DFT results

When a single Ir adatom at a B step (with a triangular microfacet) of Ir(111) is calculated with transition-state theory on PBEsol with r2SCAN+rVV10's prefactor (remark: the same calculation in r2SCAN+rVV10 missed its lab check on barriers; the prefactor is assumed, and may be tenfold off), the rate per path of descending the step by exchange (25 °C) is 310 s⁻¹, the rate per path of descending the step by exchange (100 °C) is 30000 s⁻¹, the rate per path of descending the step by exchange (250 °C) is 5.5e+06 s⁻¹ and the rate per path of descending the step by exchange (400 °C) is 9.9e+07 s⁻¹.
We ran r2SCAN on a substitutional boron impurity at the silicon site (BSi) in 4H-SiC (P6_3mc) (4H polytype, charge -1, C3v symmetry, local vibrational mode: the 3rd highest of 3, mostly of atoms other than the defect's B, in a phonon gap) and found that its share of the mode's kinetic energy (on a C 1.79 Å from the defect's B) is 0.45, its share of the mode's kinetic energy (on a C 1.77 Å from the defect's B, the higher in share of 2 such) is 0.10, its share of the mode's kinetic energy (on a C 1.77 Å from the defect's B, the lower in share of 2 such) is 0.07 and its share of the mode's kinetic energy (on the defect's B) is 0.06.
We ran rev-vdW-DF2//r2SCAN+rVV10 on the reaction [C2H3O2]* + TiCl4 → Cl* + [C2H3O2]TiCl3* at a full inhibitor layer of acetic acid (bound by AcOH → C2H3O2* + ½ H2; 7.6 per nm²) on bare Ru(0001) slab (1.57 nm² cell) (remark: not checked against measurements) and found that its transition-state energy (relative to the separated reactants) is 1.44 eV.
We ran TASK on r2SCAN geometries on bulk SiGe (F-43m) in which 1.56% of the germanium sites are occupied by indium (impurity density 3.7×10²⁰ cm⁻³) (ordered alloy, periodic array of neutral dopants, at the undoped r2SCAN lattice, no spin-orbit coupling) (remark: not checked against measurements) and found that its band velocity relative to the undoped band's (corrected for the array's band folding, at the Fermi surface) is 0.94, its spectral weight kept by the unfolded band (at the Fermi surface) is 84 %, its share of the band on In (at the Fermi surface) is 5.4 % and its share of the band on the replaced atom before doping (at the Fermi surface) is 1.0 %.
We ran ωB97X-D3(BJ) on the gas-phase silylation Si(CH3)3(N(CH3)2) + Si2H6 → CH3N(CH3)Si(CH3)2SiH3 + SiH3CH3 and found that its Si-C distance (reacting bond in the first reactant) is 1.87 Å, its Si-C Mayer bond order (reacting bond in the first reactant) is 1.13, its Hirshfeld charge on the Si in the first reactant is 0.41 e, its Si-Si distance (reacting bond in the second reactant) is 2.33 Å, its Si-Si Mayer bond order (reacting bond in the second reactant) is 0.95 and its Hirshfeld charge on the Si at the reaction site in the second reactant is 0.2 e.
We ran r2SCAN-D4//ωB97X-D3(BJ) on the gas-phase dissociation RhCp(C2Me2)(CO) → RhCp(C2Me2) + CO (C2Me2: 2-butyne) (remark: not checked against measurements) and found that its bond dissociation energy at 0 K is 1.50 eV.
When an O atom (bonded to 2 Ga and 1 Zn at 1.83 to 1.96 Å) in amorphous Ga-Zn-O with Ga:Zn = 1:2 (defect-free, quenched sample 2) is calculated with r2SCAN (remark: such values missed their lab check; a learned potential made the glass), the quadrupole coupling C_Q of ¹⁷O is 5.82 MHz and the field-gradient asymmetry η is 0.33.
When SiH2I2 adsorbed on a full inhibitor layer of aniline (bound by aniline → C6H6N* + ½ H2; 4.5 per nm²) on TiN(100) (clean surface) (1.78 nm² cell) is calculated with r2SCAN+rVV10, the shortest distance from the molecule's Si to an inhibitor's H is 2.92 Å, the height of the precursor's Si above the undisturbed layer's top heavy atom is 2.4 Å and the net Bader charge of the adsorbed molecule is 0.01 e.
We ran DD-PBE0 on HSE06 geometries on the nitrogen–magnesium complex (NO–MgSi) in quartz (SiO2) (P3_221) (charge 0, spin 1/2, about C1 symmetry, nucleus: Mg with 3 O at 1.84 to 2.30 Å and 1 N at 2.10 Å, part of the defect, 2.1 Å from the atom with the most spin) and found that its quadrupole coupling eQVzz/h of ²⁵Mg is -21.5 MHz and its net spin on the atom (in its Voronoi cell) is 0.000 electrons.
We ran rev-vdW-DF2//r2SCAN+rVV10 on MoCl5 adsorbed on a full inhibitor layer of methanesulfonic acid (bound by MeSO3H → CH3SO3* + ½ H2; 5.9 per nm²) on bare Mo(110) slab (1.54 nm² cell) (remark: not checked against measurements; the adsorbed precursor is ionized, so this holds only at about one per cell) and found that its molecular adsorption energy (negative if bound) is -1.18 eV.
When a surface Si atom (bonded to 4 N; 3.6 Å below the adsorbate-free surface's top heavy atom) beside intact adsorbed Hf(NMe2)4 on amorphous Si3N4 bearing 4.3 NH2 groups and 4.3 NH groups per square nanometer (coverage 0.86 per nm²) is calculated with r2SCAN+rVV10 (remark: one small patch, and a learned potential made the glass; the surface is metastable, as it has a lower form; a bond of the surface opens), the shortest bond length Si-N is 1.73 Å and the longest bond length Si-N is 1.77 Å.
We ran HSE06 on tetragonal (P42/nmc) ZrO2 with La on 3.12% of the cation sites, Gd on 3.12% of the cation sites and compensating vacancies on 1.56% of the O sites (stress-free, one quasi-random Zr30LaGdO63 cell) (remark: the same calculation in r2SCAN+rVV10 missed its lab check) and found that its mean static permittivity (at fixed strain) is 49.5, its lowest principal static permittivity (at fixed strain) is 21.0, its middle principal static permittivity (at fixed strain) is 63.5 and its highest principal static permittivity (at fixed strain) is 63.9.
When Cu at the fcc Rh Σ5 (310)[001] symmetric tilt GB (substituting on the most compressed Rh site, one solute atom per 0.91 nm²) is calculated with r2SCAN (remark: this method missed its lab check), the segregation energy from a substitutional site in bulk Rh (negative if bound) is 0.04 eV.
We ran PBEsol on off-center substitutional N at the Rh site in RhSi (Pnma) (remark: not checked against measurements; may depend on the cell's size) and found that its formation energy relative to that of N's most stable site (extreme Rh-rich limit, where a native defect costs no energy) is 2.02 eV, its formation energy relative to that of N's most stable site (extreme Si-rich limit, where a native defect costs no energy) is 0.00 eV and its formation energy relative to that of N's most stable site (chemical potentials midway between their two extremes) is 0.07 eV.
We ran HSE06 on r2SCAN+rVV10 geometries on antipolar orthorhombic (Pbca) ZrO2 with Sr on 3.12% of the cation sites and compensating vacancies on 1.56% of the O sites (clamped to the polar phase's (001) plane at +3% biaxial strain, in its own lowest orientation, one quasi-random Zr31SrO63 cell) (remark: not checked against measurements) and found that its theoretical band gap (counting any defect levels) is 5.25 eV.
When interstitial F in amorphous InGaZnO4 of low density (5.24 g/cm³) (at a site where it rests at charge -1 as a fluoride ion, with F bonded to Ga at 1.96 Å, In at 2.38 Å, In at 2.54 Å, Fermi level at the conduction band minimum, against ½F2) is calculated with HSE06 (relaxed in HSE06) (remark: a learned potential made the glass; not checked against measurements; one site in one model), the formation energy (charge -1) is -3.23 eV.